Calculations on Mg₄Ni₃ in C2/m, No. 12 with r²SCAN+rVV10 yield an electronic density of states near the Fermi level (within about 0.2 eV) of 0.603 states/eV per atom.